DFT results

PBEsol run on Au₂Ca₂PSb (space group P3m1), pressurized to 2 GPa finished: density of states N(E) averaged over approximately E_F ± 0.2 eV = 0.079 states/eV per atom